Simulation summary

Calculations on orthorhombic gold tin bismuth antimonide Au₃SnBiSb (No. 63) with r2SCAN+SOC (remark: doubtful: the cell and its end members may not have kept one structure) yield an excess enthalpy over a mechanical mixture of I4/mmm Au₃SnSb₂ and I4/mmm Au₃SnBi₂ of 3.241 meV per atom.